Simulation summary

We ran GGA-PBE on monoclinic ordered In0.5Ga0.25Al0.25N (No. 8) (remark: doubtful) and found that its static dielectric constant is 13.